- MoO2Cl2* → MoOCl2* + O* on Mo(321) already carrying 7.2 × 10¹⁴ Cl adatoms/cm², 1.11 nm² of surface per periodic cell: RPBE//rev-vdW-DF2 (remark: the layer rearranges into a higher form than its reference, and a lower one may exist) activation barrier from the adsorbed reactant 0.50 eV, energy of the transition state relative to the gas-phase reactant 0.09 eV, energy of the transition state less that on the clean surface, both relative to the gas 3.94 eV
- the reaction CH3CH(CH3)OH* → CH3C(CH3)OH* + H* on Ru(0001) precovered with 1.3 dmbd per nm², 1.59 nm² cell, dmbd: 2,3-dimethylbutadiene: rev-vdW-DF2 (remark: this method missed its lab check on clean surfaces' barriers) activation barrier from the adsorbed reactant 0.84 eV